Formula  Symmetry  Case  Method  Remark  Result
gaseous TaCl(NMe2)  -  name: chloro(dimethylamido)tantalum  ωB97M-V//ωB97X-D3(BJ)  not checked against measurements; a ground state's spin is unsure  VDE (anion) 1.21 eV
amorphous SiO₂ with 4.1 OH/nm²  -  band of the Si-O stretch of OH bonded to Si (mixed with the motion of the slab's own bonds; 2 modes per cell) at the reacting site after the step O-H* + O-SiMe2(NMe2)* → (O)2SiMe2* + HNMe2 (earlier: SiMe2(NMe2)2 binds at O-H and loses NMe2 as HNMe2), 1.5 nm² cell  PBEsol  one small patch, and a learned potential made the glass; the product may have lower forms  d_avg of the bonds involved in the stretching mode 1.619 Å
polar orthorhombic (Pca21) ZrO2 with In on 6.25% of the cation sites and Nb on 6.25% of the cation sites  -  stress-free, one quasi-random Zr28In2Nb2O64 cell  r2SCAN  not checked against measurements  Hill-averaged bulk modulus 192 GPa; VRH shear modulus 101 GPa
an isolated pair of neutral Ge and Se atoms  -  lowest electronic state found, classical scattering by the repulsive part of the potential, by centre-of-mass energy  scalar-relativistic r²SCAN  not checked against measurements  momentum transfer cross-section σmt at a collision energy of 100 eV 3.89 Å²; momentum transfer cross-section σmt at a collision energy of 300 eV 2.43 Å²; momentum transfer cross-section σmt at a collision energy of 1000 eV 1.37 Å²; momentum transfer cross-section σmt at a collision energy of 3000 eV 0.709 Å²
exchange reaction ZnCl₂(g) + Al(CH₃)₃(g) → Zn(CH₃)Cl(g) + Al(CH₃)₂Cl(g)  -  -  collision theory for hard spheres 5 Å across  not checked against measurements; no saddle was found, and the real rate may be far lower  upper-bound log₁₀[k∞(100 °C)/(cm³ molec⁻¹ s⁻¹)] -9.5; upper-bound log₁₀[k∞(200 °C)/(cm³ molec⁻¹ s⁻¹)] -9.4; upper-bound log₁₀[k∞(300 °C)/(cm³ molec⁻¹ s⁻¹)] -9.4; upper-bound log₁₀[k∞(400 °C)/(cm³ molec⁻¹ s⁻¹)] -9.4
H-passivated Si(111) surface with one H bonded to each top-layer Si  -  band of the rock of CH3 bonded to C (mixed with the C-C stretch of CH3 bonded to C; rock of CH3 bonded to N; the lower in wavenumber of 2 such; 3 modes per cell) at the reacting site after the step Si-H* + Hf(NEtMe)4 → Si-Hf(NEtMe)3* + HNEtMe, 1.2 nm² cell  rev-vdW-DF2  not checked against measurements; the product may have lower forms  surface-normal component of the infrared intensity per cell 4.2 km/mol
the reaction CH3CHCHC* → CH2CHCHC* + H* on N/Ti-terminated TiN(100)  -  -  harmonic transition-state theory on r²SCAN+rVV10//rev-vdW-DF2  the same calculation in rev-vdW-DF2 missed its lab check on barriers  log10(k1/s⁻¹), forward step, T = 200 °C -0.2; log10(k1/s⁻¹), forward step, T = 300 °C 2.0; log10(k1/s⁻¹), forward step, T = 400 °C 3.6; log10 of the reverse reaction rate per site in s⁻¹ at unit coverages and 300 °C 6.5
elementary step Mo(CH₂CHCH₂)(CO)* + * → Mo(CO)* + CH₂CHCH₂* on Mo(110)  -  -  r²SCAN+rVV10//rev-vdW-DF2  the same calculation in rev-vdW-DF2 missed its lab check  reaction barrier measured from the adsorbed reactant 0.68 eV
bare C54-TiSi2(001)  -  surface Ti atom (bonded to 8 Si, and to Cl of the adsorbate; 0.1 Å above the adsorbate-free surface's top heavy atom) beside intact adsorbed AlMe2Cl, coverage 0.64 per nm²  RPBE ΔSCF on r²SCAN+rVV10 geometries  its lab check passed, but had no case like this; the thin slab distorts; the surface is metastable, as it has a lower form; at best metastable, as a reacted form is lower  ΔEB(Ti 2p3/2) relative to the substrate line 0.68 eV
cubic rhodium metal  Fm3̄m  [011]-oriented step edge on the (100) face, unreconstructed, one layer high  r²SCAN+rVV10 on rescaled PBEsol geometries  this method missed its lab check  line energy of an isolated step (extrapolated from terraces 4.0 to 14.7 Å wide) 79.5 meV/Å
gas-phase dissociative ionization e⁻ + tBuNH2 → NHtBu⁺ (rearranged) + H + 2 e⁻  -  parent molecule: tert-butylamine  r²SCAN-D4//ωB97X-D3(BJ)  -  thermodynamic energy threshold E_thr at 0 K 9.07 eV
bond scission in adsorbed CH₃CH₂CH₂ yielding CH₃CH₂CH* + H* on the Ni/Si termination of NiSi(010) (Miller indices for b < a < c)  -  -  harmonic transition-state theory on r²SCAN+rVV10//rev-vdW-DF2  the same calculation in rev-vdW-DF2 missed its lab check on barriers  log10(k1/s⁻¹), forward step, T = 200 °C 0.2; log10(k1/s⁻¹), forward step, T = 300 °C 2.5; log10(k1/s⁻¹), forward step, T = 400 °C 4.1; log10 of the reverse reaction rate per site in s⁻¹ at unit coverages and 300 °C 0.2
InGaZnO₄ (amorphous)  -  O atom (bonded to 2 In and 1 Zn; 3.18 Å from the defect) at an O vacancy holding one H (charge -1; as H on metal; the missing O was bonded to 1 In, 1 Ga and 1 Zn; nearest metals In at 1.8 Å, Zn at 1.9 Å, Ga at 2.1 Å, In at 2.7 Å and In at 3.5 Å)  r2SCAN  such values missed their lab check; a learned potential made the glass; it may ionize in a larger cell; metals trap two of the electrons, and in HSE06 such forms are almost never as stable as charge +1  nuclear quadrupole coupling constant C_Q of ¹⁷O 3.99 MHz; electric field gradient asymmetry parameter 0.52
the gas-phase dissociative electron attachment e⁻ + InMe(dmp) → InMe + dmp⁻  -  dmp: 3-dimethylaminopropyl  B2GP-PLYP-D3(BJ)//ωB97X-D3(BJ)  not checked against measurements  thermodynamic energy threshold E_thr at 0 K 1.57 eV
gaseous W(NtBu)2  -  name: bis(tert-butylimido)tungsten  ωB97M-V//ωB97X-D3(BJ)  spin-contaminated  energy of the relaxed cation relative to the cation at the neutral geometry -0.06 eV; ΔE_relax (anion, neutral geometry → anion geometry) -0.18 eV
polar orthorhombic (Pca21) Hf0.5Zr0.5O2 with Ce on 6.25% of the cation sites  -  clamped to the polar phase's (001) plane at -1% biaxial strain, in its own lowest orientation, one quasi-random Hf15Zr15Ce2O64 cell  r2SCAN  not checked against measurements  shortest edge length of the pseudo-cubic unit cell 5.028 Å; bpc (apc ≤ bpc ≤ cpc) 5.140 Å; longest edge of the pseudocubic cell 5.233 Å
interstitial H near the SiO₂/Si(110) interface  -  0.0 Å into the Si from interface 2, bonded to 1 O at charge +1, bonded to 1 Si at charge -1, Fermi level at the VBM of Si, against H2 molecules  r2SCAN  one site in one model; its depth differs with its charge; not checked against measurements  defect formation energy E_f for q = +1 0.67 eV
Cu2O(100) with 5.6 bridging OH per nm² (a model of copper's native oxide)  -  reaction O-[C3H9Si]* + HfCl4 → O-HfCl3* + [C3H9Si]Cl at a full inhibitor layer of (dimethylamino)trimethylsilane (bound by SiMe3(NMe2) + H* → SiC3H9* + C2H7N; 2.8 per nm²), 1.43 nm² cell, gas at 10 Pa  transition-state theory on r²SCAN+rVV10  not checked against measurements; with estimated vibrations  log10 of the pre-exponential factor for the reaction from the adsorbed state in s⁻¹ at 250 °C 11.0; log10 of the rate constant from the adsorbed state in s⁻¹ at 250 °C -8.5
amorphous HfO₂ with 6.7 OH/nm²  -  reaction [C2H5S]* + HfCp(NMe2)3 → NMe2* + [C2H5S]Hf(C5H5)(NMe2)2 (HfCp(NMe2)3 = (cyclopentadienyl)tris(dimethylamido)hafnium) at a full inhibitor layer of ethanethiol (bound by EtSH + OH* → C2H5S* + H2O; 3.3 per nm²), 1.19 nm² cell, gas at 10 Pa  transition-state theory on ωB97M-V//r²SCAN+rVV10  not checked against measurements; an unconfirmed saddle; one patch of a glass that a learned potential made; the separated products may be too high; with estimated vibrations  log10 of the net rate per site in s⁻¹ at 150 °C, for this reaction in the absence of competing ones -8.5; log10 of the net rate per site in s⁻¹ at 250 °C, for this reaction in the absence of competing ones -7.7; log10 of the net rate per site in s⁻¹ at 350 °C, for this reaction in the absence of competing ones -7.2
4H-silicon carbide  -  Mo_C defect, 4H polytype, hexagonal (h) C site, neutral, Mo relaxed off the site, like an interstitial beside a vacancy  PBEsol  from a small supercell, whose images affect the defect strongly  Mo–Si distance (4th nearest Si among the neighbors of Mo and of its original site) 2.71 Å; k_stretch(Mo–Si) for the 4th closest Si to Mo among those adjacent to it or to its initial site 0.3 eV/Å²
SiMe2(NMe2)2 adsorbed on bare RuO2(110)  -  coverage 0.85 per nm², intact  vdW-DF2  at best metastable, as a reacted form is lower in r2SCAN+rVV10  shortest adsorbate–surface N–Ru distance 2.50 Å
amorphous InGaZnO_x (In/Ga/Zn molar ratio 2/1/1)  -  O atom (bonded to 2 In and 1 Ga at 1.81 to 2.19 Å), defect-free, quenched sample 7  r²SCAN with semicore states  such values missed their lab check; a learned potential made the glass  nuclear quadrupole coupling constant C_Q of ¹⁷O 4.70 MHz
MFM capacitor at V = 0 (film: Pca21 Hf₀.₅Zr₀.₅O₂ (001), both electrodes: Mo (110))  -  8 cation planes thick, ordered alloy, bcc Mo strained to fit the film, abrupt single-domain model, polarization counted from cubic fluorite, with 1/2 N added for each outermost cation at its top interface, polarized away from the top interface  PBEsol on r²SCAN+rVV10 geometries  not checked against measurements  internal electric field along the film normal (positive along the polarization) 0.1 MV/cm
AlH(CH₃)₂I adsorbate on the Al/Sc-terminated Al₃Sc(111) facet  -  -  rev-vdW-DF2  some starts fell apart, so it may be short-lived  q_Bader(ads) -0.86 e; adsorbate-induced work function change, one adsorbate per 1.16 nm² -0.04 eV; ω_max of the adsorbate (harmonic) 3007 cm-1